Simulation summary

## Cs3LiPu2Cl9 (P-3m1)
r2SCAN+U results
mean atomic volume: 32.0 Å3/atom